DFT results

| Compound | Space group | System | Theory | Remark | Result |
|---|---|---|---|---|---|
| CdHg2STe2 | Imm2 | - | rev-vdW-DF2 | doubtful: it includes the strain energy of another functional's geometry | ΔEf -0.21 eV per atom |
| SnTaO₃ | C2, monoclinic | - | r2SCAN+D3(BJ)-ATM | - | ΔEf -2.37 eV per atom |
| (100)-oriented TiAu₄ surface | I4/m, tetragonal | 6.5 Å film | hybrid DFT (HSE06) | doubtful: it includes the strain energy of another functional's geometry | γ_surf 1.68 J/m2 |
| In₅GaNAs₅ | P1, triclinic | neutral gallium antisite on the indium site (site 5 of 5), 24-atom cell | r2SCANh | doubtful: the step to a band edge, which was taken from another method's bands, may not hold here | calculated largest eigenvalue gap in the neighborhood of the Fermi level 0.201 eV; calculated E_LUMO − E_HOMO 0.201 eV |
| ordered Hf₀.₇₅Zr₀.₂₅MoSi | Pm, monoclinic | - | SevenNet-l3i5 (machine-learned potential) | - | modulus of rigidity (Hill average) 56.92 GPa; Young's modulus (Voigt–Reuss–Hill average) 152.9 GPa; highest zone-center phonon frequency of the computed cell 373.9 cm⁻¹; energy of mixing ΔE_mix (reference states: HfMoSi and ZrMoSi, both in space group Pnma) 0.165 meV/atom; ν (Hill average) 0.343; longitudinal sound velocity vl (polycrystalline) 5.072 km s⁻¹ |
| (112̄0)-oriented HfTe surface | P6̄m2, hexagonal | 5.5 Å film | DFT (PBEsol) | - | electronic density of states near the Fermi level (within about 0.2 eV) 0.721 states/eV per atom |
| α-V₂O₅ | Pmmn, orthorhombic | substitutional rhenium impurity at the vanadium site, 1 in 8 | DFT (r2SCAN) | - | cell spin magnetic moment 2 μ_B; maximum spin magnetic moment on a single atom 0.606 μ_B |
| ordered Ta₀.₂₅Nb₀.₇₅Ir₂ | P1, triclinic | - | OFR2 | - | electronic density of states near the Fermi level (within about 0.4 eV) 0.679 states/eV per atom |